Computed values

Q: What does LAK on r²SCAN geometries give for an O atom (bonded to 1 Ga and 3 Zn; 3.51 Å from the defect) at an O vacancy (charge 0; the missing O was bonded to 2 Ga and 1 Zn; nearest metals Ga at 1.5 Å, Ga at 1.5 Å, Zn at 2.3 Å, Ga at 2.9 Å and Ga at 3.3 Å) in amorphous gallium-zinc oxide (2:1 Ga:Zn) (remark: such values missed their lab check; a learned potential made the glass)?
A: The quadrupole coupling C_Q of ¹⁷O is 2.62 MHz.

Task: estimate the DFT-r2SCAN result for an O atom (bonded to 3 In and 1 Zn at 1.95 to 2.52 Å) in a-In–Ga–Zn–O with cation ratio In:Ga:Zn = 10:1:1 (quenched sample no. 5, free of defects) (remark: such values missed their lab check; a learned potential made the glass).
Answer: quadrupole coupling C_Q of ¹⁷O -2.89 MHz and field-gradient asymmetry η 0.16

Q: What does HSE06 on r²SCAN geometries give for an O atom (bonded to 2 In and 1 Ga; 3.73 Å from the defect) at two interstitial H from a split H2 (charge 0; as one H on metal and a hydroxyl; the metals nearest to either H are In at 1.9 Å, In at 2.4 Å, Ga at 2.4 Å, In at 2.5 Å and In at 2.9 Å) in amorphous indium-gallium oxide (3:1 In:Ga) (remark: such values missed their lab check; a learned potential made the glass)?
A: The quadrupole coupling C_Q of ¹⁷O is 4.69 MHz.

Task: estimate the HSE06 on r²SCAN geometries result for an O atom (of a hydroxyl; neighbours Ga at 1.90 Å (which has 4 O), Zn at 2.19 Å (4 O), Zn at 2.41 Å (4 O); H at 0.991 Å; 0.99 Å from the defect) at interstitial H (charge +1; as a hydroxyl; nearest metals Zn at 2.4 Å, Ga at 2.5 Å, Zn at 2.6 Å, Zn at 2.6 Å and Zn at 2.8 Å) in amorphous gallium-zinc oxide (1:5 Ga:Zn) (remark: such values missed their lab check; a learned potential made the glass; includes a lasting rearrangement of the glass).
Answer: quadrupole coupling C_Q of ¹⁷O -4.93 MHz and field-gradient asymmetry η 0.43

Task: estimate the HSE06 on r²SCAN geometries result for an O atom (bonded to 1 Ga and 2 Zn; 3.07 Å from the defect) at interstitial H (charge -1; as H on metal; nearest metals Zn at 1.6 Å, Zn at 1.7 Å, Zn at 2.8 Å, Zn at 2.8 Å and Ga at 2.9 Å) in a-In–Ga–Zn–O with cation ratio In:Ga:Zn = 1:3:6 (remark: such values missed their lab check; a learned potential made the glass; usually not the lowest form at this charge; includes a lasting rearrangement of the glass).
Answer: quadrupole coupling C_Q of ¹⁷O 4.64 MHz

Q: What does HSE06 on r²SCAN geometries give for an O atom (bonded to 3 Ga; 3.90 Å from the defect) at interstitial H (charge +1; as a hydroxyl; nearest metals Ga at 2.4 Å, Zn at 2.4 Å, Ga at 2.7 Å, Ga at 2.7 Å and Zn at 2.9 Å) in amorphous Ga-Zn oxide (Ga:Zn = 1:1) (remark: such values missed their lab check; a learned potential made the glass; includes a lasting rearrangement of the glass)?
A: The quadrupole coupling C_Q of ¹⁷O is 5.73 MHz.

Task: estimate the HSE06 on r²SCAN geometries result for an O atom (bonded to 2 In and 1 Ga at 1.86 to 2.11 Å) in amorphous indium-gallium oxide (2:1 In:Ga) (quenched sample no. 8, free of defects) (remark: such values missed their lab check; a learned potential made the glass).
Answer: quadrupole coupling C_Q of ¹⁷O 3.78 MHz

Task: estimate the HSE06 on r²SCAN geometries result for an O atom (bonded to 2 Ga at 1.79 to 1.80 Å) in amorphous In-Ga-Zn oxide (In:Ga:Zn = 1:1:2) (defect-free, quenched sample 7) (remark: such values missed their lab check; a learned potential made the glass; the sign means little, as η is near 1).
Answer: quadrupole coupling C_Q of ¹⁷O 4.67 MHz

Task: estimate the DFT-r2SCAN result for an O atom (bonded to 3 Ga; 1.89 Å from the defect) at interstitial H (charge -1; as a hydroxyl; nearest metals Ga at 2.2 Å, Zn at 2.5 Å, Ga at 2.5 Å, Ga at 2.7 Å and Ga at 3.1 Å) in amorphous gallium-zinc oxide (5:1 Ga:Zn) (remark: such values missed their lab check; a learned potential made the glass; metals trap two of the electrons; includes a lasting rearrangement of the glass).
Answer: quadrupole coupling C_Q of ¹⁷O 4.40 MHz and field-gradient asymmetry η 0.45

Q: What does LAK on r²SCAN geometries give for an O atom (bonded to 1 In, 1 Ga and 1 Zn; 3.00 Å from the defect) at an O vacancy (charge 0; the missing O was bonded to 1 In and 2 Ga; nearest metals Ga at 1.3 Å, In at 1.9 Å, Ga at 2.0 Å, Zn at 3.3 Å and Ga at 3.4 Å) in amorphous In-Ga-Zn oxide (In:Ga:Zn = 1:4:1) (remark: such values missed their lab check; a learned potential made the glass)?
A: The quadrupole coupling C_Q of ¹⁷O is 4.98 MHz.

Task: estimate the DFT-r2SCAN result for an O atom (bonded to 1 In, 1 Ga and 2 Zn; 3.46 Å from the defect) at interstitial H (charge -1; as H on metal; nearest metals Zn at 1.6 Å, Zn at 1.7 Å, Zn at 2.8 Å, Zn at 2.8 Å and Ga at 3.0 Å) in a-In–Ga–Zn–O with cation ratio In:Ga:Zn = 2:1:3 (remark: such values missed their lab check; a learned potential made the glass; usually not the lowest form at this charge).
Answer: quadrupole coupling C_Q of ¹⁷O 1.59 MHz and field-gradient asymmetry η 0.58

Q: What does HSE06 on r²SCAN geometries give for an O atom (bonded to 1 In and 3 Zn; 2.56 Å from the defect) at an O vacancy with one H 2.3 Å away (charge -1; as H on metal; the missing O was bonded to 1 In and 3 Zn; the metals nearest to the vacant site are In at 1.5 Å, Zn at 1.7 Å, Zn at 1.9 Å, Zn at 2.4 Å and Zn at 3.4 Å) in amorphous indium-zinc oxide (1:1 In:Zn) (remark: such values missed their lab check; a learned potential made the glass; it may ionize in a larger cell; metals trap two of the electrons, and in HSE06 such forms are almost never as stable as charge +1)?
A: The quadrupole coupling C_Q of ¹⁷O is -1.69 MHz.

Task: estimate the HSE06 on r²SCAN geometries result for an O atom (bonded to 1 In, 1 Ga and 1 Zn at 1.87 to 2.07 Å) in a-In–Ga–Zn–O with cation ratio In:Ga:Zn = 5:1:3 (quenched sample no. 5, free of defects) (remark: such values missed their lab check; a learned potential made the glass).
Answer: quadrupole coupling C_Q of ¹⁷O 5.41 MHz

Q: What does HSE06 on r²SCAN geometries give for an O atom (bonded to 2 In and 1 Ga; 3.11 Å from the defect) at an O vacancy (charge +2; the missing O was bonded to 2 In and 2 Ga; nearest metals Ga at 2.1 Å, In at 2.3 Å, Ga at 2.4 Å, In at 2.7 Å and Ga at 3.3 Å) in a-In–Ga–Zn–O with cation ratio In:Ga:Zn = 2:3:1 (remark: such values missed their lab check; a learned potential made the glass)?
A: The quadrupole coupling C_Q of ¹⁷O is -4.60 MHz.

Task: estimate the LAK on r²SCAN geometries result for an O atom (bonded to 1 In, 1 Ga and 1 Zn; 3.25 Å from the defect) at an O vacancy (charge 0; the missing O was bonded to 3 In and 1 Zn; nearest metals In at 1.9 Å, Zn at 1.9 Å, In at 2.1 Å, In at 3.2 Å and Zn at 3.5 Å) in a-In–Ga–Zn–O with cation ratio In:Ga:Zn = 3:2:1 (remark: such values missed their lab check; a learned potential made the glass; it may ionize in a larger cell).
Answer: quadrupole coupling C_Q of ¹⁷O 3.11 MHz

Task: estimate the DFT-r2SCAN result for an O atom (bonded to 1 In, 1 Ga and 1 Zn; 3.34 Å from the defect) at an O vacancy (charge +2; the missing O was bonded to 2 In, 1 Ga and 1 Zn; nearest metals In at 2.1 Å, Zn at 2.3 Å, Ga at 2.5 Å, In at 2.7 Å and In at 3.4 Å) in a-In–Ga–Zn–O with cation ratio In:Ga:Zn = 4:2:3 (remark: such values missed their lab check; a learned potential made the glass; the sign means little, as η is near 1).
Answer: quadrupole coupling C_Q of ¹⁷O -5.26 MHz and field-gradient asymmetry η 0.98

Task: estimate the DFT-r2SCAN result for an O atom (bonded to 2 In and 2 Zn; 3.45 Å from the defect) at interstitial H (charge -1; as a hydroxyl; nearest metals Ga at 2.6 Å, In at 2.7 Å, In at 2.7 Å, Zn at 2.8 Å and Zn at 2.8 Å) in amorphous In-Ga-Zn oxide (In:Ga:Zn = 3:1:2) (remark: such values missed their lab check; a learned potential made the glass; metals trap two of the electrons, and in HSE06 such forms are almost never as stable as charge +1; includes a lasting rearrangement of the glass; the sign means little, as η is near 1).
Answer: quadrupole coupling C_Q of ¹⁷O -2.83 MHz and field-gradient asymmetry η 0.93

Task: estimate the HSE06 on r²SCAN geometries result for an O atom (bonded to 1 In and 2 Ga; 2.66 Å from the defect) at an O vacancy (charge +2; the missing O was bonded to 3 Ga; nearest metals Ga at 1.8 Å, Ga at 2.1 Å, Ga at 2.8 Å, In at 3.1 Å and Ga at 3.5 Å) in amorphous In-Ga oxide (In:Ga = 1:2) (remark: such values missed their lab check; a learned potential made the glass).
Answer: quadrupole coupling C_Q of ¹⁷O -6.83 MHz

Task: estimate the LAK on r²SCAN geometries result for an O atom (bonded to 2 In and 1 Zn; 3.56 Å from the defect) at an O vacancy (charge +2; the missing O was bonded to 2 In and 1 Ga; nearest metals Ga at 2.1 Å, In at 2.3 Å, In at 3.2 Å, In at 3.2 Å and Zn at 4.0 Å) in amorphous InGaZnO4 of low density (4.75 g/cm³) (remark: such values missed their lab check; a learned potential made the glass; includes a lasting rearrangement of the glass).
Answer: quadrupole coupling C_Q of ¹⁷O 3.31 MHz

Task: estimate the LAK on r²SCAN geometries result for an O atom (bonded to 4 In; 2.80 Å from the defect) at an O vacancy (charge 0; the missing O was bonded to 2 In and 1 Zn; nearest metals In at 1.2 Å, In at 2.1 Å, Zn at 2.2 Å, Zn at 3.1 Å and In at 3.4 Å) in amorphous indium-zinc oxide (5:1 In:Zn) (remark: such values missed their lab check; a learned potential made the glass).
Answer: quadrupole coupling C_Q of ¹⁷O 2.11 MHz

Q: What does HSE06 on r²SCAN geometries give for an O atom (of a hydroxyl; neighbours In at 2.28 Å (which has 6 O), In at 2.41 Å (6 O), In at 2.48 Å (6 O); H at 0.965 Å; 0.97 Å from the defect) at interstitial H (charge +1; as a hydroxyl; nearest metals In at 2.7 Å, Zn at 2.7 Å, Zn at 2.8 Å, In at 2.8 Å and In at 2.9 Å) in a-In–Ga–Zn–O with cation ratio In:Ga:Zn = 4:1:1 (remark: such values missed their lab check; a learned potential made the glass)?
A: The quadrupole coupling C_Q of ¹⁷O is -6.75 MHz and the field-gradient asymmetry η is 0.51.

Q: What does HSE06 on r²SCAN geometries give for an O atom (bonded to 1 In and 3 Zn; 3.23 Å from the defect) at an O vacancy (charge 0; the missing O was bonded to 4 Zn; nearest metals Zn at 1.6 Å, Zn at 1.8 Å, Zn at 1.8 Å, Zn at 2.2 Å and Zn at 2.7 Å) in amorphous In-Zn oxide (In:Zn = 1:5) (remark: such values missed their lab check; a learned potential made the glass; it may ionize in a larger cell; the sign means little, as η is near 1)?
A: The quadrupole coupling C_Q of ¹⁷O is -2.68 MHz.

Q: What does LAK on r²SCAN geometries give for an O atom (bonded to 3 In and 1 Ga; 2.69 Å from the defect) at an O vacancy holding two H (charge +2; as one H on metal and a hydroxyl; the missing O was bonded to 2 In and 1 Ga; nearest metals Ga at 1.8 Å, In at 2.3 Å, In at 2.9 Å, In at 3.7 Å and Ga at 3.7 Å) in amorphous indium-gallium oxide (1:1 In:Ga) (remark: such values missed their lab check; a learned potential made the glass)?
A: The quadrupole coupling C_Q of ¹⁷O is 2.54 MHz.

Task: estimate the HSE06 on r²SCAN geometries result for an O atom (bonded to 2 In and 2 Zn; 2.95 Å from the defect) at an O vacancy (charge +2; the missing O was bonded to 4 In and 1 Zn; nearest metals Zn at 2.3 Å, In at 2.4 Å, In at 2.4 Å, In at 2.5 Å and In at 2.8 Å) in amorphous indium-zinc oxide (2:1 In:Zn) (remark: such values missed their lab check; a learned potential made the glass; includes a lasting rearrangement of the glass; the sign means little, as η is near 1).
Answer: quadrupole coupling C_Q of ¹⁷O -2.20 MHz